When BiPtS3 in Pnma is calculated with r²SCAN+rVV10, the magnetic moment is 0.0 μB per atom.
We ran r²SCAN+rVV10 on As9F in #146 and found that its magnetic moment is 0.0 μB per atom.
When Co6NiPt in Fm-3m is calculated with DFT (r2SCAN), the magnetic moment is 1.6 μB per atom.
When ZnCo in #11 is calculated with DFT (r2SCAN), the magnetic moment is 0.0 μB per atom.
When Mn2Ni3Ge2 in P-4m2 is calculated with DFT (r2SCAN), the magnetic moment is 1.2 μB per atom.
When Mg2P2O6·10H2O in #2 is calculated with r²SCAN+rVV10, the magnetic moment is 0.0 μB per atom.
We ran DFT (r2SCAN) on FeAl2Ge in I4mm and found that its magnetic moment is 0.0 μB per atom.
We ran DFT (r2SCAN) on SmFe10Al2 in Immm (remark: 4f moments left out) and found that its magnetic moment is 1.9 μB per atom.
When Mn2NiO4 in #10 is calculated with r²SCAN+U, the magnetic moment is 0.9 μB per atom. Measurements on Mn2NiO4 (spinel, Fd-3m) find a saturation moment per atom of 0.25 μB.
When Sr2CoN2 in I4/mmm is calculated with DFT (r2SCAN), the magnetic moment is 0.0 μB per atom.
We ran DFT (r2SCAN) on InZn2Co in #4 and found that its magnetic moment is 0.4 μB per atom.
When PbFe5Y12 in #71 is calculated with DFT-LDA (remark: the magnetic order is undecided), the magnetic moment is 0.1 μB per atom.